1. bare Ru(0001) surface, reaction [C2H3O2]* + Ti(NMe2)4 → NMe2* + [C2H3O2]Ti(NMe2)3* (Ti(NMe2)4 = tetrakis(dimethylamido)titanium) at a full inhibitor layer of acetic acid (bound by AcOH → C2H3O2* + ½ H2; 7.6 per nm²), less one molecule per cell,, surface cell area 1.57 nm², p = 10 Pa: transition-state theory on r2SCAN+rVV10 (remark: not checked against measurements; a chelated product may be lower; a product has no bond to the surface, and might desorb; the product can fall back, so it assumes a further step that takes 1 s; with estimated vibrations) log10 of the site-normalized net reaction rate in s⁻¹ at 150 °C, with competing channels neglected -23.2, log10 of the site-normalized net reaction rate in s⁻¹ at 250 °C, with competing channels neglected -20.9, log10 of the site-normalized net reaction rate in s⁻¹ at 350 °C, with competing channels neglected -20.7
2. Si, substitutional Sn neighboring substitutional Zn (SnSi–ZnSi), charge -1, spin 1/2, about C3v symmetry, nucleus: Sn with 3 Si at 2.53 to 2.54 Å and 1 Zn at 2.66 Å, part of the defect and with the most spin: DD-PBE0 on HSE06 geometries (remark: the isotropic part lacks core polarization) isotropic ¹¹⁹Sn hyperfine coupling constant A_iso -1304 MHz, axial component b of the tin-119 hyperfine tensor (A∥ = A_iso + 2b) -287 MHz
3. isolated neutral Ca–Ge diatomic system, lowest-energy electronic state found: scalar-relativistic r2SCAN E_HOMO at R = 0.2 Å -4.12 eV, E_HOMO at R = 0.25 Å -4.83 eV, E_HOMO at R = 0.3 Å -5.25 eV, E_HOMO at R = 0.35 Å -5.15 eV, E_HOMO at R = 0.4 Å -5.07 eV, E_HOMO at R = 0.45 Å -4.35 eV
4. transition state of the gas-phase oxidative addition WCp2 + H2O → WHCp2(OH), on the S = 1 surface: ωB97X-D3(BJ) d(O–H) of the breaking bond 1.58 angstrom, order of the breaking oxygen-hydrogen bond from Mayer analysis 0.23, d(W–O) of the forming bond 2.62 angstrom, Mayer bond order (MBO) of the W–O bond being formed 0.39, d(W–H) of the forming bond 1.74 angstrom, Mayer bond order (MBO) of the W–H bond being formed 0.67
5. low-density amorphous InGaZnO4 (5.24 g/cm³) with an O vacancy, 4-site average, 2 In + 2 Zn around O, EF = E_CBM, chemical potential from ½O2: DFT-HSE06 (remark: a learned potential made the glass; not checked against measurements) E_f (q = +2) 3.86 eV
6. aqueous [InCl4(H2O)2]⁻, distorted octahedral, singlet: B3LYP-D4/C-PCM with no outer waters smallest bond length between In and Cl 2.485 angstrom, maximum In–Cl bond length 2.501 angstrom, minimum In–O(H2O) bond distance 2.388 angstrom, longest In–water bond distance 2.397 angstrom
7. reaction Si3H8* + Cl* → SiH3SiH2SiH2* + HCl* on Mo/Si-terminated tetragonal MoSi2(110): rev-vdW-DF2 r(Si···H) of the scissile bond in the transition structure 2.13 angstrom, length of the forming H-Cl bond in the transition state 1.44 angstrom, imaginary frequency of the transition state (magnitude, rigid slab) 135 cm⁻¹, transition-state net Bader charge of the adsorbate -0.84 e, zero-point energy correction to the forward activation energy -0.11 eV
8. amorphous In-Ga-Zn oxide (In:Ga:Zn = 3:1:1), O atom (bonded to 3 In and 1 Ga; 3.01 Å from the defect) at an O vacancy holding one H (charge +1; as H on metal; the missing O was bonded to 3 In; nearest metals In at 2.0 Å, In at 2.1 Å, In at 2.2 Å, In at 3.2 Å and Ga at 3.6 Å): DFT-r2SCAN (remark: not checked against measurements; a learned potential made the glass; without the cell's charged background, about 0.2 eV higher per unit of positive charge; with the core hole its sign may differ) initial-state O 1s core-level binding energy shift relative to the O average in the defect-free film 0.58 eV, initial-state O 1s core-level shift (CLS) from the same atom's binding energy in the pristine structure 0.17 eV